{"formula": "magnesium thiochromite", "sg": "C2/m", "xc": "HSE06 hybrid DFT", "computed Eg (direct) [eV]": 2.42}